First-principles data

Compound	Symmetry	Theory	Result
Ba2MgB2S6	C2/m, No. 12	r2SCAN meta-GGA	stiffness matrix element C44 4.9 GPa; stiffness matrix element C55 13.1 GPa; stiffness matrix element C66 33.4 GPa; stiffness matrix element C15 3.2 GPa; stiffness matrix element C25 -0.4 GPa; stiffness matrix element C35 -3.1 GPa
SrLaIr2Ge4	Amm2, No. 38	r2SCAN meta-GGA	dNN(Ir–Ge) 2.40 Å; dNN(La–Ge) 3.25 Å; dNN(Sr–Ge) 3.31 Å
Ca3Pd4Ge4	I-43m	r2SCAN meta-GGA	zz component of the Ca electric-field-gradient tensor in its principal axis system -4.90 ×10²¹ V/m²; EFG asymmetry parameter η at the Ca site 0.00; Ca NQCC (absolute value) 4.84 MHz; highest nuclear quadrupole resonance frequency of calcium 1.04 MHz; zz component of the Pd electric-field-gradient tensor in its principal axis system 0.12 ×10²¹ V/m²; EFG asymmetry parameter η at the Pd site 0.00
KAu2PuBr8	P-1	r2SCAN+rVV10	convex hull distance ΔE_hull 105 meV/atom; cohesive energy (E_coh) 2.99 eV per atom; D_calc 5.61 g/cc; SOC-corrected formation energy -0.978 eV per atom
CeSbOS2	P21/m, No. 11	r2SCAN+rVV10	mean atomic volume 20.5 Å3/atom
Ni6SbTe2	I4mm, No. 107	r2SCAN meta-GGA	compression modulus 120 GPa
HgRuCl6	C2/m, No. 12	r2SCAN+rVV10	mean atomic volume 24.8 Å3/atom
LiTlNpF6	P-31c, No. 163	r2SCAN meta-GGA	ΔEf -3.31 eV per atom
TaW4Si10	I4/mmm, No. 139	r2SCAN meta-GGA	volume-normalized absorption cross section of a small nanosphere in water (400–700 nm) 4.4 μm²/μm³; volume-normalized absorption cross section of a small nanosphere in water (700–1350 nm) 3.1 μm²/μm³
CePtGa	Pnma, No. 62	r2SCAN meta-GGA	zz component of the Ga electric-field-gradient tensor in its principal axis system 5.90 ×10²¹ V/m²; EFG asymmetry parameter η at the Ga site 0.33; Ga NQCC (absolute value) 24.4 MHz; highest nuclear quadrupole resonance frequency of gallium 12.4 MHz
Y2Ni2Ga	Cmmm, No. 65	r2SCAN meta-GGA	stiffness matrix element C11 127 GPa; stiffness matrix element C12 73.8 GPa; stiffness matrix element C13 77.0 GPa; stiffness matrix element C22 146 GPa; stiffness matrix element C23 58.9 GPa; stiffness matrix element C33 121 GPa
C18H8N5S2	P21/m, No. 11	r2SCAN+rVV10	Bader partial charge averaged over C sites 0.20 e; Bader partial charge averaged over H sites 0.11 e; Bader partial charge averaged over N sites -1.30 e; Bader partial charge averaged over S sites 1.00 e